First-principles data

At the PBE level, ScInN2 (R-3m, #166) (remark: doubtful) shows an electron effective mass of 0.21 m_e.

At the r²SCAN level, Zr2SbAs3S12 (Pm) shows an electron effective mass of 0.85 m_e.

At the PBE level, Mg2TiHfO6 (R3, #146) (remark: doubtful) shows an electron effective mass of 4.04 m_e.

At the PBEsol level, Y2ScBN4 (Cm, #8) shows an electron effective mass of 1.10 m_e.

According to PBEsol, Pb2ZrTiO6 (PZT 50/50) (P4mm, #99) (biaxially strained by -3% in the (001) plane, cell otherwise fixed) (remark: doubtful) has an electron effective mass of 0.76 m_e.

According to PBEsol+D3(BJ), cubic perovskite potassium cadmium fluoride has an electron effective mass of 0.45 m_e.

At the r²SCAN level, Mg2Cd6S3Se5 (Cm) shows an electron effective mass of 0.15 m_e.

At the r2SCAN+D3(BJ) level, beta-Cu2HgI4 (I-42m) shows an electron effective mass of 0.25 m_e.